Computed values

DFT-HSE06 gives a H_{i}-O_{i} pair in hafnium(IV) oxide [Pca21] (charge 0, spin 1/2, about C1 symmetry, nucleus: O with 1 O at 2.05 Å and 3 Hf at 2.09 to 2.22 Å, 2.05 Å from the atom with the most spin) (remark: this charge is never the stable one; the electron may be partly the host's own) a principal ¹⁷O hyperfine value (smallest in size) of 3.78 MHz, a principal ¹⁷O hyperfine value (middle in size) of 4.33 MHz, a principal ¹⁷O hyperfine value (largest in size) of -203 MHz and a core-polarization part of the isotropic ¹⁷O hyperfine coupling of 59.3 MHz.

DFT-HSE06 predicts that a B_{Si}-N_{O} pair in α-quartz silicon(IV) oxide [P3221] (charge -1, spin 1/2, about C1 symmetry, nucleus: O with 2 Si at 1.60 to 1.63 Å, 2.73 Å from the atom with the most spin, the higher in isotropic coupling's size of 2 such) has a principal ¹⁷O hyperfine value (smallest in size) of -0.16 MHz, a principal ¹⁷O hyperfine value (middle in size) of -0.31 MHz, a principal ¹⁷O hyperfine value (largest in size) of -15.5 MHz and a core-polarization part of the isotropic ¹⁷O hyperfine coupling of 3.88 MHz.